When the titanium nickel phosphide Ti<sub>4</sub>Ni<sub>3</sub>P<sub>8</sub> (P-4m2) is calculated with PET-OMat-S (machine-learned potential), the heat of formation is -0.8 eV per atom.
We ran MACE-MPA-0 (machine-learned potential) on In4ClSe2S (Cm) (remark: without LO-TO splitting) and found that its highest optical phonon frequency at Γ is 266 1/cm.
When Pd (Fm-3m) (-1% biaxial strain in the (110) plane) is calculated with GFN1-xTB (tight binding), the E<sub>strained</sub> − E<sub>unstrained</sub> is 0.490 meV per atom and the half-trace of the in-plane stress tensor (compression negative) is -0.700 GPa.
We ran DFT-PBE on CsCl-type CoSi (Pm-3m) and found that its volume is 11 Å³ per atom.
When Ge<sub>3</sub>SiO<sub>8</sub> (Cc) is calculated with SevenNet-l3i5 (machine-learned potential), the energy relative to the ordered P2/m structure is 0.070 meV per atom.
When the calcium bismuth tantalum oxide Ca<sub>2</sub>BiTaO<sub>6</sub> (P4/mmm) is calculated with LAK, the near-Fermi-level density of states (DOS, window half-width ≈ 0.2 eV) is 0.091 states/eV per atom.
When C40 WSi<sub>2</sub> is calculated with DFT-HSE06, the theoretical E<sub>g</sub>^dir is 1.125 eV.
When Hg<sub>2</sub>PF (R3m) (under 6 GPa pressure) is calculated with optB88-vdW, the theoretical band gap is 0.0 eV.